Simulation summary

Formula  Symmetry  Case  Theory  Remark  Formation energy [eV]
Ta$_2$LiNaS$_4$  P$\bar{3}$m1, no. 164  neutral antisite tantalum on the sodium sublattice, 72-atom supercell, elemental reference states  DFT (LDA)  doubtful: it includes the strain energy of another functional's geometry  4.32
Al$_4$Ga$_4$Te$_3$Se$_5$  P3m1, no. 156  neutral tellurium vacancy defect (site 1 of 3), 48-atom supercell, elemental reference states  rev-vdW-DF2  doubtful: it includes the strain energy of another functional's geometry  1.52
Ti4PdS8  I-4m2  neutral S vacancy (3-fold site), 26-atom cell, from the pure elements  PET-OMat-S (machine-learned potential)  -  1.55
Hf4CN3  C2/m  neutral C vacancy, 48-atom cell, from the pure elements  vdW-DF3-opt2  doubtful: it includes the strain energy of another functional's geometry  2.15
PbFCl-type zirconium oxysulfide  -  neutral oxygen vacancy defect, 24-atom supercell, elemental reference states  MS-B86bl  doubtful: it includes the strain energy of another functional's geometry  4.25
Ag$_8$BaTe$_6$  R$\bar{3}$, no. 148  neutral silver vacancy defect (11-fold site), 30-atom supercell, elemental reference states  PET-OMat-S (machine-learned potential)  -  0.70
CuRh$_9$Mn$_2$  P4/mmm, no. 123  neutral antisite manganese on the copper sublattice, 48-atom supercell, elemental reference states  MACE-MPA-0 (machine-learned potential)  -  -0.93
YAuBi2  P4/mmm  neutral Y-on-Bi antisite, 32-atom cell, from the pure elements  PET-OMat-S (machine-learned potential)  -  -1.18
ilmenite cadmium metastannate  -  neutral cadmium vacancy defect, 40-atom supercell, elemental reference states  BEEF-vdW  doubtful: it includes the strain energy of another functional's geometry  5.54
HfTi3Ni4Si4  P-43m  neutral Ni-on-Si antisite (site 2 of 2), 24-atom cell, from the pure elements  DFT-r2SCAN  -  3.41
In$_{10}$NiLa$_2$  I4/mmm, no. 139  neutral lanthanum vacancy defect, 26-atom supercell, elemental reference states  DFT-HSE06  doubtful: it includes the strain energy of another functional's geometry  2.21
Al$_2$CO (aluminum monoxycarbide)  P$\bar{4}$m2, no. 115  neutral carbon vacancy defect, 32-atom supercell, elemental reference states  r2SCAN+D3(BJ)-ATM  -  3.14